At the GGA-PBEsol level, a (100) surface slab of Mn2ZrGe2 (≈8-Å-thick layer with the outermost Mn substituted by Ti, indices in the ordered crystal's lattice basis) shows a D(E) averaged from about 0.2 eV below to about 0.2 eV above EF of 0.777 states/eV per atom, a spin polarisation of the electronic states near the Fermi level of -11.49 % and a highest spin moment of any atom of 0.555 Bohr magnetons.
At the r²SCAN level, the (010) facet of Ti2Pt3 [#63] (4.7-Å-thick slab) shows a D(E) averaged from about 0.2 eV below to about 0.2 eV above EF of 0.811 states/eV per atom.
According to optB88-vdW, the (100) facet of Pd3Se [#63] (11.5-Å-thick slab) has a D(E) averaged from about 0.2 eV below to about 0.2 eV above EF of 0.618 states/eV per atom.
According to GGA-PBEsol, a (001) surface slab of Hf4VC5 (t_film ≈ 11 Å, surface ∥ parent {100}_cubic, outermost C → Ge) has a D(E) averaged from about 0.2 eV below to about 0.2 eV above EF of 0.525 states/eV per atom.
According to HSE, the (10-10) surface of Zr6GeSb2 [P-62m] (6.5 Å film) has a D(E) averaged from about 0.2 eV below to about 0.2 eV above EF of 0.547 states/eV per atom.
At the GGA-PBEsol level, the (100) surface of Ti4CuBi2 [I4/mcm] (10.5 Å film) shows a D(E) averaged from about 0.2 eV below to about 0.2 eV above EF of 1.324 states/eV per atom.
According to LDA, MoNi2 [#139] has a D(E) averaged from about 0.2 eV below to about 0.2 eV above EF of 1.018 states/eV per atom and an average Fermi velocity of 3.238 10⁵ m/s.
According to GGA-PBEsol, the (10-10) facet of Mg3RhAl3Si2 [#189] (11.6-Å-thick slab) has a D(E) averaged from about 0.2 eV below to about 0.2 eV above EF of 0.338 states/eV per atom.
According to LDA, the (0001) surface of Co [P6/mmm] (8.0 Å film) has a D(E) averaged from about 0.2 eV below to about 0.2 eV above EF of 1.153 states/eV per atom, a spin polarisation of the electronic states near the Fermi level of -64.63 % and a highest spin moment of any atom of 1.864 Bohr magnetons.
At the HSE level, the (100) facet of AuIn8 [#139] (19.6-Å-thick slab) shows a D(E) averaged from about 0.2 eV below to about 0.2 eV above EF of 0.337 states/eV per atom.
According to r²SCAN, the (11-20) facet of MoAs [#187] (6.6-Å-thick slab) has a D(E) averaged from about 0.2 eV below to about 0.2 eV above EF of 0.857 states/eV per atom.
At the HISS level, the (100) facet of Ti4MoN4 [#87] (13.2-Å-thick slab) shows a D(E) averaged from about 0.2 eV below to about 0.2 eV above EF of 0.331 states/eV per atom.
At the HSEsol level, the (0001) surface of La2Pd6B [R-3m] (20.5 Å film) shows a D(E) averaged from about 0.2 eV below to about 0.2 eV above EF of 0.257 states/eV per atom.
According to PBEsol+SOC, the (001) surface of CeSb [Fm-3m] (15.7 Å film) (remark: doubtful) has a D(E) averaged from about 0.2 eV below to about 0.2 eV above EF of 4.635 states/eV per atom, a highest spin moment of any atom of 0.701 Bohr magnetons and a largest magnitude of the atomic orbital moment μL of 0.757 Bohr magnetons.
At the r²SCAN level, a (100) film of AuGeTe4 (about 10 Å thick (on the ordered crystal's own axes), with S for the outermost Te) (remark: doubtful) shows a D(E) averaged from about 0.2 eV below to about 0.2 eV above EF of 0.413 states/eV per atom.
According to SCAN+rVV10, Sr3Au2Ga4 [C2/m] has a D(E) averaged from about 0.2 eV below to about 0.2 eV above EF of 0.480 states/eV per atom.
At the GGA-PBEsol level, the (100) facet of Ac4CoCl5 [#71] (8.0-Å-thick slab) shows a D(E) averaged from about 0.2 eV below to about 0.2 eV above EF of 0.505 states/eV per atom.
At the HSE level, the (110) surface of MgScCu2 [Fm-3m] (8.9 Å film) shows a D(E) averaged from about 0.2 eV below to about 0.2 eV above EF of 0.572 states/eV per atom.
According to HISS, the (110) facet of Nb2MoNi [#123] (4.5-Å-thick slab) has a D(E) averaged from about 0.2 eV below to about 0.2 eV above EF of 0.561 states/eV per atom.
At the HSEsol level, the (110) facet of Ag3CuAl2 [#99] (6.4-Å-thick slab) shows a D(E) averaged from about 0.2 eV below to about 0.2 eV above EF of 0.271 states/eV per atom.
At the GGA-PBEsol level, the (0001) facet of Au2CuZn4 [#166] (13.6-Å-thick slab) shows a D(E) averaged from about 0.2 eV below to about 0.2 eV above EF of 0.272 states/eV per atom.
At the r2SCAN+SOC level, the (010) facet of YSc5S6 [#12] (11.0-Å-thick slab) (remark: doubtful) shows a D(E) averaged from about 0.2 eV below to about 0.2 eV above EF of 0.424 states/eV per atom.
According to HSE, the (10-10) facet of Rh2Pt7 [#162] (8.2-Å-thick slab) has a D(E) averaged from about 0.2 eV below to about 0.2 eV above EF of 1.094 states/eV per atom.
According to HSE, the (001) facet of Sc3GeS2 [#71] (16.7-Å-thick slab) has a D(E) averaged from about 0.2 eV below to about 0.2 eV above EF of 0.293 states/eV per atom.
At the r2SCAN+SOC level, BaCa3Pd [#194] (remark: doubtful) shows a D(E) averaged from about 0.2 eV below to about 0.2 eV above EF of 0.862 states/eV per atom.
According to TM, a (001) surface slab of Mg3PdIn (≈9-Å-thick layer with the outermost In substituted by Sn, indices in the ordered crystal's lattice basis) (remark: doubtful) has a D(E) averaged from about 0.2 eV below to about 0.2 eV above EF of 0.302 states/eV per atom.
At the vdW-DF-C09 level, Sr3YZn4 [#123] shows a D(E) averaged from about 0.2 eV below to about 0.2 eV above EF of 0.679 states/eV per atom.
According to r²SCAN, Bi2CuO4 [#139] has a D(E) averaged from about 0.2 eV below to about 0.2 eV above EF of 0.127 states/eV per atom.
According to HSE12, Zr3RuO [#63] has a D(E) averaged from about 0.2 eV below to about 0.2 eV above EF of 0.319 states/eV per atom.
At the HSE level, Ti4C2PSe [#187] shows a D(E) averaged from about 0.2 eV below to about 0.2 eV above EF of 0.297 states/eV per atom.
According to HISS, the (110) surface of RuCoCuAl [F-43m] (8.2 Å film) has a D(E) averaged from about 0.2 eV below to about 0.2 eV above EF of 0.314 states/eV per atom, a spin polarisation of the electronic states near the Fermi level of 10.67 % and a highest spin moment of any atom of 2.061 Bohr magnetons.
At the BLYP level, the (110) facet of Sc3Au2Cu [#123] (9.4-Å-thick slab) shows a D(E) averaged from about 0.2 eV below to about 0.2 eV above EF of 0.924 states/eV per atom.